Calculated properties

## Zn₂SnO₄ (P₄₁₂₂) doped with 3.1×10^21 cm^-3 Mo on Zn sites (12.5% substitution), periodic array of neutral dopants, site beside 6 O, at the undoped r2SCAN lattice, no spin-orbit coupling
LAK on r²SCAN geometries results
remark: the same calculation in HSE06 missed its lab check
calculated change in the band gap (undoped host with as many electrons in jellium): -0.020 eV
rise of the absorption edge (undoped host with as many electrons in jellium): 1.897 eV
optical effective mass (undoped host with as many electrons in jellium): 0.571 m_e
unscreened plasma energy (undoped host with as many electrons in jellium): 2.73 eV

## α-cristobalite SiO₂(101) surface with 4.9 single silanol groups per nm², band of the bend of OH bonded to Si (the higher in wavenumber of 2 such; one mode per cell) at the reacting site before the step Ta-O-H* + HfCl4 → Ta-O-HfCl3* + HCl (earlier: TaCl5 binds at O-H and loses Cl as HCl, then H2O replaces the grafted group's Cl with OH, releasing HCl (four times)), 1.6 nm² cell
rev-vdW-DF2 results
remark: such values missed their lab check in r2SCAN+rVV10
harmonic wavenumber: 1105 cm-1